Computed values

Compound & Space group & Case & Method & Remark & Result \\
\hline
beta-Si3N4 & - & Na interstitial (Na(i)) & r2SCAN & - & Bader charge of the Na atom (defect charge +1) 0.85 e \\
Cl-terminated α-cristobalite SiO2(101) (4.9 Cl/nm²) & - & reaction aniline → NHPh* + H* (by N-H scission, opening one of the surface's Si-O bonds), simulation cell cross-section 1.63 nm² & ωB97M-V//r²SCAN+rVV10 & r2SCAN+rVV10 missed its lab check on barriers & activation barrier (from the adsorbed state) 1.76 eV; transition-state energy (relative to the separated reactants) 1.29 eV \\
α-PbO2-type TiO2 with 1 Zn and 1 W both substituting for Ti per 8 formula units & - & lowest-energy configuration found, zero stress & HSE06 on r²SCAN+rVV10 geometries & the same calculation in r2SCAN+rVV10 missed its lab check; these methods wrongly put other TiO2 phases below rutile; the α-PbO2-type cell's phonons weren't tested & energy relative to the rutile phase -13.5 meV per formula unit \\
adsorbed titanium cluster of 6 atoms on the clean Ta-terminated θ-TaN(0001) surface & - & before reaction with the surface & RPBE & the same calculation in r2SCAN+rVV10 missed its lab check; a larger cell may hold a lower, longer shape & energy of the heaped or upright form less the flat-lying form 1.10 eV \\
gas-phase DEA reaction e⁻ + MoS → Mo + S⁻ & - & - & PBE0-D3(BJ)//ωB97X-D3(BJ) & not checked against measurements & thermochemical threshold energy at 0 K 1.61 eV \\
hydrogenated amorphous silicon carbon nitride (SiCN:H) with 39 at.% H (model composition Si36N22C28H54) & - & reaction Si-C + HCl → Si-Cl + H-C of one molecule with one Si-C bond, final state of the reaction at one representative bond, initial d(Si–C) = 1.87 Å, attacked Si bound to 1 N + 3 C, leaving C to 2 H + 2 Si, initial angles to the bond at C = 105°, 113°, 117° & r²SCAN+rVV10 & the glass is a bond-switching model & Bader charge of the attacked Si 2.85 e; Bader charge of the leaving C -0.73 e; Bader charge of the molecule's Cl -0.77 e; Bader charge of the transferred H -0.03 e \\
amorphous multicomponent oxide with In, Ga and Zn cations in a mole ratio of 3:1:1 & - & O atom (bonded to 2 In and 2 Ga; 3.24 Å from the defect) at interstitial H (charge -1; as a hydroxyl; nearest metals Zn at 2.3 Å, Zn at 2.5 Å, In at 2.5 Å, In at 2.8 Å and Ga at 3.0 Å) & LAK on r²SCAN geometries & such values missed their lab check; a learned potential made the glass; metals trap two of the electrons, and in HSE06 such forms are almost never as stable as charge +1; includes a lasting rearrangement of the glass & quadrupole coupling C_Q of ¹⁷O -1.64 MHz \\
wurtzite AlN with Ca on 16.7% of the cation sites and Si on 16.7% of the cation sites & - & (0001) film at +1% biaxial strain, one quasi-random Al32Ca8Si8N48 cell & r²SCAN+rVV10 & - & density 3.195 g/cm³; effective polar phonon frequency (perpendicular to c) 575 cm-1; effective polar phonon frequency (along c) 527 cm-1 \\
fluorinated wurtzite ZnO(0001), with 5.6 bridging F per nm², after adsorbing 0.9 HF per nm² & - & 1.08 nm² cell & r²SCAN+rVV10 & a rebuilt layer, which a real surface needn't reach; the polar slab has an unscreened field & mean Bader charge (added H bonded to 1 O) 0.59 e; mean H-O bond length (added H bonded to 1 O) 0.962 Å \\
Ti(NH3)Br4* on N/Ti-terminated TiN(100) & - & - & rev-vdW-DF2 & this method missed its lab check & formation energy (against Ti(s), HBr(g), NH3(g) and H2(g)) -9.56 eV \\
N2O adsorbed on fluorinated rutile TiO2(110) with 5.2 terminal and 5.2 bridging F per nm² & - & molecularly adsorbed at 0.87 per nm² & RPBE-D3//r²SCAN+rVV10 & not checked against measurements; depends on the slab's thickness; the surface is metastable, as it has a lower form & adsorption energy (negative if bound) -0.16 eV \\
O-site N dopant in amorphous InGaZnO (In/Ga/Zn = 3/2/1) & - & avg. over sites & DD-PBE0 & a learned potential made the glass; not checked against measurements, and a related check on crystals missed; a single hole may be bound too weakly & transition level below conduction band (+1/0) 1.20 eV; transition level below conduction band (0/-1) 1.23 eV; transition level above valence band (+1/0) 2.07 eV; transition level above valence band (0/-1) 2.05 eV \\
gaseous TiCl3(OtBu) & - & name: (tert-butoxo)trichlorotitanium & ωB97M-V//ωB97X-D3(BJ) & - & Ti 3d share of the extra electron's orbital in the relaxed anion 73 %; Cl 3p share of the extra electron's orbital in the relaxed anion 15 %; share of the extra electron's orbital in the relaxed anion that lies outside the free atoms' occupied shells 9 %; root-mean-square radius of the extra electron's orbital in the relaxed anion 1.3 Å \\
the reaction NH3* + F* → NH2* + HF* on Al-terminated RuAl(100) & - & - & optB88-vdW//rev-vdW-DF2 & the same calculation in rev-vdW-DF2 missed its lab check; a lower minimum lies just before the saddle & activation barrier from the separately adsorbed reactants 1.77 eV \\
BH on W(110) & - & cell cross-section 1.14 nm^2 & optB88-vdW//rev-vdW-DF2 & - & mean formation energy per adsorbate (20.2 per nm², against BH3(g) and H2(g)) -1.51 eV; mean formation energy per adsorbate (23.7 per nm², against BH3(g) and H2(g)) -1.30 eV \\
B1 MgO & - & Ca at the Mg position (Ca(Mg)), neutral defects at 1e20 cm⁻³ & r²SCAN + T-matrix and Boltzmann transport & this method missed its lab check & lattice thermal conductivity at 300 K (free paths limited by boundaries to 20 nm) 17.8 W/(m K); lattice thermal conductivity at 300 K (free paths limited by boundaries to 100 nm) 28.6 W/(m K); lattice thermal conductivity at 300 K (free paths limited by boundaries to 1000 nm) 38.9 W/(m K) \\
IrH(PF3)2* ⟶ Ir(PF3)2* + H* at the Si-terminated (011) facet of IrSi (lattice constants b < a < c) & - & - & RPBE//rev-vdW-DF2 & - & activation barrier from the adsorbed reactant 0.44 eV \\
polar orthorhombic Hf0.5Zr0.5O2 (space group 29) with cation-site Pb at 6.25% and compensating O vacancies on 3.12% of the O sublattice & - & σ = 0, one Hf15Zr15Pb2O62 SQS supercell, coherent polarization reversal with polar/spacer layer exchange & r²SCAN+rVV10 & this method missed its lab check; real films switch at far lower fields & intrinsic coercive field from the path's steepest slope (forward) 11.1 MV/cm; intrinsic coercive field from the path's steepest slope (backward) 3.7 MV/cm \\
Ga–O scission in Ga2O3 by NH2OH(aq) (attacking atom: O, cluster model: Ga(OH)2(H2O)-OGa(OH)2(H2O)) & - & with 3 extra explicit water molecules and 1 M etchant, route where the new group first attaches to the metal & r²SCAN-D4/SMD//B3LYP-D4 & this method missed its lab check; the change with temperature is unreliable; the metal has fewer neighbors than in many solids, so may react far more easily than its film; the metal may hold too few waters; ωB97M-V's barriers on metals are below measured ones; forms with a further bridge, which can be much lower, were left out & log10 of the Eyring rate per bond in s⁻¹ (80 °C, 1 mol/L of etchant) 8.7 \\
unsaturated bond on a Si atom bonded to three other Si atoms, close to the interface of Al2O3 on Si(001) & - & 0.5 Å into the Si from interface 2, the lower (001) face of Si against Al2O3, total charge 0, reaction: Si• + HF → Si-F + H & r2SCAN & one path at one site in one model; the released atom ends up bonded, not free; an end point may not be fully relaxed; more than one step, with one saddle converged; not checked against measurements & forward barrier 0.28 eV \\
polar orthorhombic (Pca21) HfO2 with Ba on 3.12% of the cation sites and compensating vacancies on 1.56% of the O sites & - & clamped to the polar phase's (001) plane at 0% biaxial strain, in its own lowest orientation, one quasi-random Hf31BaO63 cell & r2SCAN & not checked against measurements & energy relative to the polar Pca21 film 0.0 meV per formula unit \\
AlH2(N(CH3)3) adsorbed on Al-terminated θ-CuAl2(001) & - & - & RPBE//rev-vdW-DF2 & the same calculation in rev-vdW-DF2 missed its lab check & formation energy (against Al(s), CH4(g), NH3(g) and H2(g)) 2.61 eV \\
gaseous SiMe3(iBu)⁺ & - & doublet, cation of: isobutyltrimethylsilane & ωB97X-D3(BJ) & - & shortest Si-C distance (center to ligand) 1.843 Å; longest Si-C distance (center to ligand) 2.197 Å; smallest C-Si-C angle 99 degrees; largest C-Si-C angle 118 degrees \\
LaIrSi3 & I4mm & relaxed using the r2SCAN functional & r2SCAN & - & product ρλ of resistivity and mean free path (constant mean free path, along a) 19.8 ×10⁻¹⁶ Ω m²; product ρλ of resistivity and mean free path (constant mean free path, along c) 18.0 ×10⁻¹⁶ Ω m²; product ρλ of resistivity and mean free path (constant mean free path, from the conductivity's mean over directions) 19.2 ×10⁻¹⁶ Ω m² \\
[Zn(H2O)6]²⁺(aq) + C2H3N3(aq) ⇌ [Zn(C2H3N3)(H2O)5]²⁺(aq) + H2O & - & ligand, in any protonation state: 1,2,3-triazole & ωB97M-V/SMD//B3LYP-D4 with 12 explicit outer waters & this method missed its lab check; the method's mean absolute error on like measurements is 1.8 log units & log10 of the binding constant at 25 °C 2.3; standard Gibbs energy of reaction at 25 °C -13.1 kJ/mol \\
amorphous Al2O3 with 7.2 OH/nm² & - & reaction [C5H7O2]* + Mo(CO)6 → [C5H7O2]Mo(CO)5* + CO at a full inhibitor layer of acetylacetone (enol) (bound by Hacac + OH* → C5H7O2* + H2O; 3.6 per nm²), less one molecule per cell,, simulation cell cross-section 1.11 nm² & r²SCAN+rVV10 & one patch of a glass that a learned potential made; the slab has a lower form & reacting Mo-O distance at the transition state 2.74 Å; reacting Mo-C distance at the transition state 2.92 Å \\
3C-SiC (space group F-43m) doped with 1.5×10²¹ cm⁻³ B occupying 3.12% of the C sites & - & periodically doped with neutral impurities, r2SCAN cell parameters from before doping, excluding SOC & HSE06 on r²SCAN geometries & not checked against measurements & computed band gap of the undoped host 2.223 eV \\
H-covered 4H-SiC(11-20) & - & reaction SiHCl(g) + H* → SiH2Cl* (insertion in a surface bond) at a surface Si atom, 1.07 nm² cell & HSE06-D3(BJ)//r²SCAN+rVV10 & not checked against measurements & activation barrier (from the adsorbed state) 0.34 eV; transition-state energy (relative to the separated reactants) -0.63 eV; reverse barrier 1.66 eV \\
intermediate complex in the ligand exchange TiF4 + AlCl3 → TiClF3 + AlCl2F in the gas phase & - & singlet state, after bond formation but before bond cleavage & ωB97M-V//ωB97X-D3(BJ) & not checked against measurements & enthalpy at 298 K relative to the separated reactants -79.5 kJ/mol \\
the gas-phase dissociation FeI(CO)⁻ → FeI⁻ + CO & - & - & ωB97M-V//ωB97X-D3(BJ) & not checked against measurements; spin-contaminated & dissociation energy at 0 K 1.26 eV \\
Bi substituting for Pb at the 180° domain wall on (100) in tetragonal PbTiO3 & - & biaxially clamped to SrTiO3 along a and b, defect charge state +1, located at (0, 0, 0) of the paraelectric parent cell, periodic wall area 65 Å² per defect & r²SCAN+rVV10 & - & shortest bond of Bi (at its best place at the wall) 2.25 Å; Bader charge of Bi (at its best place at the wall) 1.96 e; shortest bond of Bi (in its preferred domain) 2.27 Å; Bader charge of Bi (in its preferred domain) 1.96 e \\
an N vacancy with added F near the interface of pseudomorphic Al0.25Ga0.75N on GaN(0001) & - & 1.6 Å into the GaN from interface 1, the Ga face, (0001), of GaN against Al0.25Ga0.75N & HSE06 & one site in one model & net spin moment (charge state +1) 1 μB; length of the F atom's shortest bond, to Ga (charge state +1) 2.049 Å; intrinsic atomic orbital (IAO) charge of the F atom (charge state +1) -0.43 e; largest Hirshfeld spin of one atom, on Ga (charge state +1) 0.34 μB \\